DFT results

sodium uranate(V) (space group Pm-3m) by LDA+U → net spin moment 0.20 Bohr magnetons per atom